optB88-vdW//r2SCAN+rVV10 run on amorphous HfO2 with 6.7 OH per nm², reaction O-H* + Hf(NMe2)4 → O-Hf(NMe2)3* + HNMe2 (Hf(NMe2)4 = tetrakis(dimethylamido)hafnium) at a full inhibitor layer of hexanethiol (bound by HexSH + OH* → C6H13S* + H2O; 4.2 per nm²), less one molecule per cell,, 1.19 nm² cell (remark: not checked against measurements; an unconfirmed saddle; one patch of a glass that a learned potential made) finished: apparent barrier (transition state vs. separated reactants) = 0.09 eV, activation energy Ea referenced to the adsorbed state = 1.19 eV, shift of the transition-state energy by the inhibitor, inhibited less uninhibited surface, each at its best site = 2.10 eV